First-principles data

orthorhombic titanium disilicide (space group Fddd), free-standing (001) slab, 0.64 nm thick,, lattice parameters ordered a < b < c, thickness 3 atomic layers, top face covered with an ordered layer of adsorbed chlorine at 5.1 atoms/nm², [100] transport at 300 K by RPBE on rescaled r²SCAN geometries (remark: not checked against measurements) -> G_ball/W 4.52 G₀/nm, ballistic electrical conductance divided by cross-section area 0.542 ×10¹⁵ S/m², (G_bal/A)/(G_bal/A)_bulk 0.820, conductivity relative to bulk at the same constant relaxation time 0.370, ballistic conductance normalised by that of the bare film for the same transport direction 0.873
hexagonal pentatitanium trisilicide (space group P6₃/mcm), stoichiometric composition by r²SCAN + transition-state theory with r²SCAN vibrations (remark: this method missed its lab check on diffusion in compounds; uses lower magnetic states in which it wasn't relaxed; a lower path may exist) -> E_a(D_f.u., ∥ c, 300 °C) for net transport of whole formula units, non-tracer 4.13 eV, common logarithm of the c-axis net-transport diffusivity (not the tracer value) of whole formula units in cm²/s at 100 °C -54.8, common logarithm of the c-axis net-transport diffusivity (not the tracer value) of whole formula units in cm²/s at 300 °C -35.3, common logarithm of the c-axis net-transport diffusivity (not the tracer value) of whole formula units in cm²/s at 400 °C -29.9, c-axis Arrhenius prefactor of the net-transport diffusivity of formula units, non-tracer 10 cm²/s, ΔV* of the net-transport diffusivity of whole formula units (not tracer), along c 0.27 atomic volumes
MoBr₃ on the Si-terminated (110) surface of Mo₃Si by detailed balance with unit sticking on rev-vdW-DF2 (remark: this method missed its lab check on binding energies) -> common logarithm of the desorption rate coefficient k_des in s⁻¹ at 200 °C -30.0, common logarithm of the desorption rate coefficient k_des in s⁻¹ at 300 °C -21.6, common logarithm of the desorption rate coefficient k_des in s⁻¹ at 400 °C -15.7
alpha-quartz silica (space group P3₂21), point defect Ptᵢ, charge +1, spin 1/2, about C2 symmetry, nucleus: Si with 4 O at 1.59 to 1.68 Å, 2.92 Å from the atom with the most spin, mean of 2 alike by r²SCAN on HSE06 geometries -> spin density integrated over the atom's Voronoi cell 0.001 electrons
two-atom system of uncharged Ne and Ba in free space, lowest state found, referenced to the free atoms by scalar-relativistic CCSD(T) (remark: not checked against measurements) -> interatomic potential energy U(r) at r = 1.2 Å 42.03 eV, interatomic potential energy U(r) at r = 1.3 Å 29.39 eV, interatomic potential energy U(r) at r = 1.4 Å 20.82 eV, interatomic potential energy U(r) at r = 1.5 Å 14.77 eV, interatomic potential energy U(r) at r = 1.6 Å 10.42 eV, interatomic potential energy U(r) at r = 1.8 Å 5.071 eV
HfCp2Cl2 adsorbed on Ru(0001), with a full layer of H in fcc hollows, molecularly adsorbed at 0.99 per nm² by r²SCAN+rVV10 -> energy cost of deforming the surface to its adsorbed geometry 0.00 eV, E(adsorbate in adsorbed geometry) − E(relaxed free adsorbate) 0.02 eV, interaction energy of adsorbate and substrate frozen in their adsorbed geometries -0.74 eV, adsorption energy contribution from nonlocal vdW correlation -0.62 eV
solid Al(PMe3)Cl3, molecular crystal in the P21/m structure, primitive cell of 2 formula units by PBE0-D4//rev-vdW-DF2 (remark: the same calculation in rev-vdW-DF2 missed its lab check on differences between like compounds) -> ΔE_sub (static, no vibrations) 105.2 kJ mol⁻¹, ΔH_subl at T = 298 K 100.4 kJ mol⁻¹, D4 term of the sublimation energy excluding zero-point and thermal effects 80.2 kJ mol⁻¹
beta-silicon carbide, point defect Sn_C by r²SCAN with HSE06 band edges (remark: an unsure finite-size correction) -> (3+/2+) defect level above the top of the valence band 0.32 eV, (3+/2+) defect level below the bottom of the conduction band 1.91 eV